formula	space group	system	theory	remark	result	observed
In₃AlN₂As₂	Cm	-	DFT (r2SCAN)	-	⟨d_NN⟩ (Al site, 2-fold coordination) 1.913 Å	-
WSi	P2₁3	+4.5% [111] uniaxial strain, lateral dimensions fixed	hybrid DFT (HSE06)	-	DOS within ~0.2 eV of E_F 0.407 states/eV per atom	-
MnRu₄Si₃	I4/mmm	-	DFT-PBEsol	-	aggregate compressional wave velocity V_P 6.959 km/s; speed of sound (shear waves, polycrystal) 3.735 km/s; Debye temperature Θ_D from the average sound velocity 536.4 K	-
PbAuF5	P-1	-	PBE0+SOC	-	atomic volume 22.1 A^3/atom	-
GaBAs₂	Pmc2₁	-	hybrid DFT (HSE06)	-	density ρ 5.370 g/cm³; nearest-neighbor distance averaged over all atoms 2.176 Å; a 3.635 Å; lattice constant b 6.449 Å; unit-cell parameter c 6.077 Å; ⟨d_NN⟩ (B site, 4-fold coordination) 2.125 Å	-
SnTiS₃Te	P3m1	-	DFT (LDA)	-	atomic volume 21.3 A^3/atom	-
CdHg₃STe₃	Amm2	using the MgHg₃STe₃ cell parameters	PET-OMat-S (machine-learned potential)	-	bulk modulus K 39 GPa	-
L12 trinickel aluminide	-	under uniaxial strain of +1.6% in the [111] direction	DFT (r2SCAN)	-	computed energy band gap 0.00 eV	unstrained Ni3Al (Cu3Au type, Pm-3m): band gap 0 eV (a metal, no gap)
body-centered cubic tantalum	-	applied [001]–[110] shear of +1.12%	BEEF-vdW	-	DOS within ~0.2 eV of E_F 1.390 states/eV per atom; mean Fermi velocity ⟨v_F⟩ 5.714 10⁵ m/s; E_strain 0.498 meV atom⁻¹; stress in shear 0.821 GPa	-
BiTeF	P3m1	-	SevenNet-l3i5+D3(BJ) (machine-learned potential)	-	atomic volume 24.7 A^3/atom	-
silver bifluoride (AgHF₂)	P6₃/mmc	-	DFT-PBEsol	-	electron band mass 0.55 mₑ	-
SrC6	Pm-3m	-	optB88-vdW	doubtful	DOS within ~0.2 eV of E_F 0.350 states/eV per atom	-
TiSiC₂	P6₃mc	-	GLLB-SC	-	direction-averaged hole mass m_h (harmonic mean) 1.910 mₑ	-
V3Ir2	P4/mmm	-	PET-OMAD-S (machine-learned potential)	-	atomic volume 13.3 A^3/atom	-
Ta₂GaSe₂	R-3m	-	r2SCAN+D3(BJ)	-	atomic volume 19.5 A^3/atom	-
MgMnCu₂N	P4/mmm	-	TM	-	atomic volume 12.0 A^3/atom	-